First-principles data

PH<sub>2</sub>* → PH* + H* on the Al-terminated Ni<sub>2</sub>Al<sub>3</sub>(10-11) surface by rev-vdW-DF2 → transition-state P–H bond length for the bond being broken 1.80 Å, imaginary frequency of the transition state (magnitude, rigid slab) 1016 cm-1, net Bader charge of the adsorbate at the transition state -1.34 e, ΔZPE‡ (forward) -0.15 eV